DFT results

The (100) surface of LaIrPtSi2 (space group P4/nmm) (6.3 Å film) was studied in vdW-DF-cx, where its density of states within about 0.2 eV of the Fermi level equals 0.731 states/eV per atom. Within r2SCAN+rVV10, the (010) surface of SrScCuTe3 (space group P21/m) (6.3 Å film) is found to have an electron affinity of 3.77 eV.